PBEsol run on CuCoGaO4 in Imma, #74, substitutional germanium on the cobalt site, 1 out of 4 (remark: not the ground state) finished: density of states within about 0.4 eV of the Fermi level = 0.487 states/eV per atom, spin polarisation near the Fermi level = -25.94 %, net spin moment of the cell = 10.96 μB, largest spin moment on one atom = 2.623 μB
PBEsol run on HfPd9Zn2 in P4/mmm finished: density of states within about 0.4 eV of the Fermi level = 0.799 states/eV per atom
PBEsol run on Sc5Sb2As2S in Imm2, #44 finished: density of states within about 0.4 eV of the Fermi level = 0.269 states/eV per atom, energy of mixing from Sc5As4S and Sc5Sb4S in the Immm structure = 33.91 meV/atom
LDA run on SrGa2Al6 in P4/mmm, #123, neutral gallium vacancy, 36-atom host supercell (remark: doubtful) finished: density of states within about 0.4 eV of the Fermi level = 0.406 states/eV per atom
GAM run on PdIn2 in I4/mcm, #140, neutral antisite indium on the palladium sublattice, 24-atom host supercell finished: density of states within about 0.4 eV of the Fermi level = 0.408 states/eV per atom
r2SCAN run on ordered Ta0.75Nb0.25W2 in P3m1, #156, substitutional manganese on the tantalum site (next to 3 Nb and 5 W), 1 out of 12 finished: density of states within about 0.4 eV of the Fermi level = 0.443 states/eV per atom
HSE06+D3(BJ) run on ordered Hf0.2Zr0.8Se1.4Te0.6 in P3m1, #156, substitutional bromine on the selenium site (site 7 of 7), 1 out of 21 finished: density of states within about 0.4 eV of the Fermi level = 0.209 states/eV per atom
HSE12s run on Zr2Rh3Si in R-3m, #166, substitutional tin on the silicon site, 1 out of 4 finished: density of states within about 0.4 eV of the Fermi level = 0.450 states/eV per atom
MS-PBEl run on WMo2VSe8 in Pmm2 finished: density of states within about 0.4 eV of the Fermi level = 0.358 states/eV per atom
r2SCAN+D3(BJ)-ATM run on MoReS3Te in Pmn21 finished: density of states within about 0.4 eV of the Fermi level = 0.592 states/eV per atom
r2SCAN run on Pt2B in P63/mmc, #194, substitutional palladium on the platinum site, 1 out of 16 finished: density of states within about 0.4 eV of the Fermi level = 0.463 states/eV per atom
GFN1-xTB (tight binding) run on Nb3S4 in P63/m, #176, substitutional carbon on the sulfur site (6-fold site), 1 out of 16 finished: density of states within about 0.4 eV of the Fermi level = 0.977 states/eV per atom